formula; symmetry; case; method; remark; formation energy [eV]
BeSrAsH; #129; neutral Va_{H}, pure-element reservoirs, 32-atom supercell; GGA-PBEsol; -; 1.25
Y2Pt5Si2; P4/mmm; neutral Si vacancy, 36-atom cell, from the pure elements; r2SCAN-L; doubtful: it includes the strain energy of another functional's geometry; 1.78
yttrium nitride Y3N2; #166; neutral C_{i}, 35-atom cell, N-rich growth conditions; HSE06; doubtful: it includes the strain energy of another functional's geometry; -0.78
Ag2SiTe3; P21/c; neutral Ag vacancy (site 1 of 2), 24-atom cell, from the pure elements; HSE06; doubtful: it includes the strain energy of another functional's geometry; 0.75
cadmium zinc sulfide Cd3ZnS4; #38; neutral Va_{Cd} (site 1 of 2), pure-element reservoirs, 32-atom supercell; LDA; doubtful: it includes the strain energy of another functional's geometry; 4.04
intermetallic Mg5IrPt4; #123; neutral Va_{Ir}, pure-element reservoirs, 40-atom supercell; PET-MAD-S 1.6 (machine-learned potential); -; 0.66
W5Mo7; P2/m; neutral Mo vacancy (site 3 of 4), 24-atom cell, Mo-rich; PET-OMat-S (machine-learned potential); -; 3.14
strontium gold nitride Sr4Au2N; #139; neutral Au_{Sr} (14-fold site), pure-element reservoirs, 35-atom supercell; rev-vdW-DF2; doubtful: it includes the strain energy of another functional's geometry; 0.75
Pd8Si2S; #2; neutral Va_{Pd} (13-fold site), pure-element reservoirs, 33-atom supercell; GGA-PBEsol; doubtful: it relaxed to a cell whose proportions differ from the given one's by over 8%; 0.99
Cu2ZnSiSe3Te; Cm; neutral Se vacancy (site 1 of 2), 32-atom cell, from the pure elements; r²SCAN; -; 2.86
Zn4Cd2S3Se3; #156; neutral Va_{Zn} (site 4 of 4), pure-element reservoirs, 48-atom supercell; PET-OMat-S (machine-learned potential); -; 2.88
cesium sodium lithium arsenide Cs2Na3LiAs2; #6; neutral Va_{Li}, pure-element reservoirs, 32-atom supercell; PET-OMat-S+D3(BJ) (machine-learned potential); -; 0.86